Simulation summary

Formula; System; Functional; Remark; Core-level In 3d binding-energy shift (relative to its element's mean in the defect-free film) [eV]
InGaZnO₄ in the amorphous phase; "In atom (with a share of the trapped electrons; neighbours O at 2.17, 2.18, 2.22 and 2.25 Å; nearest metal In at 2.94 Å; 3.19 Å from the defect) at interstitial H (charge -1; as a hydroxyl; nearest metals Zn at 2.2 Å, Ga at 2.2 Å, Ga at 2.6 Å, Zn at 2.8 Å and In at 3.1 Å)"; LAK ΔSCF on r²SCAN geometries; "not checked against measurements; a learned potential made the glass; metals trap two of the electrons, and in HSE06 such forms are almost never as stable as charge +1; includes a lasting rearrangement of the glass; without the cell's charged background, about 0.2 eV higher per unit of positive charge"; -0.06